DFT results

PET-MAD, by classical dynamics at 300 K gives ScZr (Pmmn) (temperature: 1200) a linear thermal expansion at 300 K in dynamics under a universal potential of 5.8 10⁻⁶/K.
PET-MAD, by classical dynamics at 300 K predicts that ScRu3C (Pm-3m) (temperature: 1600) has a linear thermal expansion at 300 K in dynamics under a universal potential of 8.4 10⁻⁶/K.